DFT results

At the ωB97M-V/SMD//B3LYP-D4 with no outer waters level, [CuF(H$_2$O)$_2$] (solvent: water) (T-shaped, singlet) shows a Cu partial atomic charge (IAO) of 0.74 e, a fluorine ligand partial charge from intrinsic atomic orbital analysis of -0.86 e, an average net charge per water ligand from IAO population analysis of 0.06 e and an IAO charge on the most positive H of 0.442 e. According to ωB97M-V/SMD//B3LYP-D4 with no outer waters, Cu(C$_2$H$_4$NO$_2$)$_2$⁻ (aq) (distorted T-shaped, singlet, ligand bound by 2 amine N and 1 carboxyl O; ligand, in any protonation state: glycinate) has a Cu partial atomic charge (IAO) of 0.67 e, a mean intrinsic atomic orbital charge per glycinate ligand of -0.83 e and an IAO charge on the most positive H of 0.333 e. According to ωB97M-V/SMD//B3LYP-D4 with no outer waters, aqueous [Cu(HPO4)(H2O)4] (square pyramidal, doublet, ligand bound by 1 phosphoryl O, protonated at phosphoryl O; ligand, in any protonation state: phosphate) has a Cu partial atomic charge (IAO) of 1.45 e, a HPO$_4$ ligand charge (IAO) of -1.61 e, an average net charge per water ligand from IAO population analysis of 0.04 e, an IAO charge on the most positive H of 0.443 e and a spin population on Cu of 0.77. According to ωB97M-V/SMD//B3LYP-D4 with no outer waters, the aqueous [Cu(H$_2$NSO$_3$)(H$_2$O)$_5$]⁺ ion (octahedral, doublet, ligand bound by 1 amide N; ligand, in any protonation state: sulfamate) has a Cu partial atomic charge (IAO) of 1.44 e, a H$_2$NSO$_3$ ligand charge (IAO) of -0.74 e, an average net charge per water ligand from IAO population analysis of 0.06 e, an IAO charge on the most positive H of 0.440 e and a spin population on Cu of 0.78. At the ωB97M-V/SMD//B3LYP-D4 with no outer waters level, aqueous [Cu(C2H7NO)2]⁺ (linear, singlet, ligand bound by 2 amine N, protonated at alcohol O ×2; ligand, in any protonation state: ethanolamine) shows a Cu partial atomic charge (IAO) of 0.66 e, a mean intrinsic atomic orbital charge per ethanolamine ligand of 0.17 e and an IAO charge on the most positive H of 0.419 e. According to ωB97M-V/SMD//B3LYP-D4 with no outer waters, the aqueous [Cu(C$_2$HO$_4$)(H$_2$O)$_5$]⁺ ion (octahedral, doublet, ligand bound by 1 carboxyl O, protonated at carboxyl O; ligand, in any protonation state: oxalate) has a Cu partial atomic charge (IAO) of 1.45 e, an intrinsic atomic orbital charge on the oxalate ligand of -0.76 e, an average net charge per water ligand from IAO population analysis of 0.06 e, an IAO charge on the most positive H of 0.439 e and a spin population on Cu of 0.80. According to ωB97M-V/SMD//B3LYP-D4 with no outer waters, aqueous [Cu(H2PO2)(H2O)5]⁺ (octahedral, doublet, ligand bound by 1 O; ligand, in any protonation state: hypophosphite) has a Cu partial atomic charge (IAO) of 1.45 e, a H$_2$PO$_2$ ligand charge (IAO) of -0.74 e, an average net charge per water ligand from IAO population analysis of 0.06 e, an IAO charge on the most positive H of 0.440 e and a spin population on Cu of 0.80. At the ωB97M-V/SMD//B3LYP-D4 with no outer waters level, aqueous [Cu(CHN4)(H2O)4]⁺ (square pyramidal, doublet, ligand bound by 1 ring N; ligand, in any protonation state: tetrazolate) shows a Cu partial atomic charge (IAO) of 1.44 e, an intrinsic atomic orbital charge on the tetrazolate ligand of -0.74 e, an average net charge per water ligand from IAO population analysis of 0.08 e, an IAO charge on the most positive H of 0.446 e and a spin population on Cu of 0.75.